Calculated properties

Q: What does r²SCAN give for CaYNi2As2 (P-3m1)?
A: The spectral reflectance R(λ) at 450 nm is 32 %, the spectral reflectance R(λ) at 550 nm is 46 %, the spectral reflectance R(λ) at 633 nm is 39 % and the spectral reflectance R(λ) at 650 nm is 41 %.

Q: What does r²SCAN give for Ca2RuGa2 (Immm)?
A: The spectral reflectance R(λ) at 450 nm is 51 %, the spectral reflectance R(λ) at 550 nm is 52 %, the spectral reflectance R(λ) at 633 nm is 56 % and the spectral reflectance R(λ) at 650 nm is 58 %.

Task: estimate the r²SCAN result for HfPd3In2 (Cmmm).
Answer: spectral reflectance R(λ) at 450 nm 43 %, spectral reflectance R(λ) at 550 nm 55 %, spectral reflectance R(λ) at 633 nm 52 % and spectral reflectance R(λ) at 650 nm 51 %

Task: estimate the r²SCAN result for ordered SrCuSb₀.₅P₀.₅ (No. 187).
Answer: spectral reflectance R(λ) at 450 nm 44 %, spectral reflectance R(λ) at 550 nm 48 %, spectral reflectance R(λ) at 633 nm 45 % and spectral reflectance R(λ) at 650 nm 45 %

Task: estimate the r²SCAN result for Ba₃Pt₂Sn₃ (No. 63).
Answer: spectral reflectance R(λ) at 450 nm 41 %, spectral reflectance R(λ) at 550 nm 41 %, spectral reflectance R(λ) at 633 nm 42 % and spectral reflectance R(λ) at 650 nm 42 %

Q: What does r²SCAN give for ScNiPtZn (No. 119)?
A: The spectral reflectance R(λ) at 450 nm is 44 %, the spectral reflectance R(λ) at 550 nm is 55 %, the spectral reflectance R(λ) at 633 nm is 59 % and the spectral reflectance R(λ) at 650 nm is 60 %.

Task: estimate the r²SCAN result for CaRu₂CP (No. 63).
Answer: spectral reflectance R(λ) at 450 nm 44 %, spectral reflectance R(λ) at 550 nm 44 %, spectral reflectance R(λ) at 633 nm 43 % and spectral reflectance R(λ) at 650 nm 43 %

Task: estimate the r²SCAN result for Pd₂PtCu₂Au₂ (No. 12).
Answer: spectral reflectance R(λ) at 450 nm 57 %, spectral reflectance R(λ) at 550 nm 62 %, spectral reflectance R(λ) at 633 nm 66 % and spectral reflectance R(λ) at 650 nm 67 %

Task: estimate the r²SCAN result for ScAu₅ (No. 12).
Answer: spectral reflectance R(λ) at 450 nm 46 %, spectral reflectance R(λ) at 550 nm 47 %, spectral reflectance R(λ) at 633 nm 58 % and spectral reflectance R(λ) at 650 nm 58 %

Q: What does r²SCAN give for Hf₃Pd₂CuAl₃ (No. 189)?
A: The spectral reflectance R(λ) at 450 nm is 57 %, the spectral reflectance R(λ) at 550 nm is 56 %, the spectral reflectance R(λ) at 633 nm is 60 % and the spectral reflectance R(λ) at 650 nm is 59 %.

Q: What does r²SCAN give for Sc₂HfRu₃ (No. 123)?
A: The spectral reflectance R(λ) at 450 nm is 41 %, the spectral reflectance R(λ) at 550 nm is 47 %, the spectral reflectance R(λ) at 633 nm is 43 % and the spectral reflectance R(λ) at 650 nm is 41 %.

Task: estimate the r²SCAN result for PrZn₁₁ (No. 141).
Answer: spectral reflectance R(λ) at 450 nm 71 %, spectral reflectance R(λ) at 550 nm 68 %, spectral reflectance R(λ) at 633 nm 65 % and spectral reflectance R(λ) at 650 nm 65 %

Q: What does r²SCAN give for MgTaPt₆ (No. 123)?
A: The spectral reflectance R(λ) at 450 nm is 65 %, the spectral reflectance R(λ) at 550 nm is 56 %, the spectral reflectance R(λ) at 633 nm is 56 % and the spectral reflectance R(λ) at 650 nm is 57 %.

Task: estimate the r²SCAN result for Rh2Be7 (Cmcm).
Answer: spectral reflectance R(λ) at 450 nm 48 %, spectral reflectance R(λ) at 550 nm 59 %, spectral reflectance R(λ) at 633 nm 59 % and spectral reflectance R(λ) at 650 nm 59 %

Task: estimate the r²SCAN result for CaPd2Al10 (Cmcm).
Answer: spectral reflectance R(λ) at 450 nm 70 %, spectral reflectance R(λ) at 550 nm 68 %, spectral reflectance R(λ) at 633 nm 71 % and spectral reflectance R(λ) at 650 nm 71 %

Q: What does r²SCAN give for Sc4Pd2AgAu (R-3m)?
A: The spectral reflectance R(λ) at 450 nm is 26 %, the spectral reflectance R(λ) at 550 nm is 35 %, the spectral reflectance R(λ) at 633 nm is 56 % and the spectral reflectance R(λ) at 650 nm is 59 %.

Q: What does r²SCAN+rVV10 give for Sr3CaRh (C2221)?
A: The spectral reflectance R(λ) at 450 nm is 47 %, the spectral reflectance R(λ) at 550 nm is 52 %, the spectral reflectance R(λ) at 633 nm is 57 % and the spectral reflectance R(λ) at 650 nm is 58 %.

Task: estimate the r²SCAN result for Fe₅Ga₃ (No. 65).
Answer: spectral reflectance R(λ) at 450 nm 48 %, spectral reflectance R(λ) at 550 nm 57 %, spectral reflectance R(λ) at 633 nm 60 % and spectral reflectance R(λ) at 650 nm 60 %

Q: What does r²SCAN give for BaScMg4 (F-43m)?
A: The spectral reflectance R(λ) at 450 nm is 58 %, the spectral reflectance R(λ) at 550 nm is 53 %, the spectral reflectance R(λ) at 633 nm is 41 % and the spectral reflectance R(λ) at 650 nm is 39 %.

Task: estimate the r²SCAN result for Cu₄AuZn (No. 11).
Answer: spectral reflectance R(λ) at 450 nm 61 %, spectral reflectance R(λ) at 550 nm 72 %, spectral reflectance R(λ) at 633 nm 80 % and spectral reflectance R(λ) at 650 nm 82 %

Q: What does r²SCAN+rVV10 give for TaWS₄ (No. 35)?
A: The spectral reflectance R(λ) at 450 nm is 34 %, the spectral reflectance R(λ) at 550 nm is 30 %, the spectral reflectance R(λ) at 633 nm is 26 % and the spectral reflectance R(λ) at 650 nm is 25 %.

Task: estimate the r²SCAN result for ScRuSn (No. 129).
Answer: spectral reflectance R(λ) at 450 nm 49 %, spectral reflectance R(λ) at 550 nm 41 %, spectral reflectance R(λ) at 633 nm 42 % and spectral reflectance R(λ) at 650 nm 44 %

Q: What does r²SCAN give for Ta₂NiP (No. 11)?
A: The spectral reflectance R(λ) at 450 nm is 48 %, the spectral reflectance R(λ) at 550 nm is 51 %, the spectral reflectance R(λ) at 633 nm is 53 % and the spectral reflectance R(λ) at 650 nm is 53 %.

Task: estimate the r²SCAN result for Ca₂Zn₂Sn₃ (No. 63).
Answer: spectral reflectance R(λ) at 450 nm 58 %, spectral reflectance R(λ) at 550 nm 59 %, spectral reflectance R(λ) at 633 nm 59 % and spectral reflectance R(λ) at 650 nm 58 %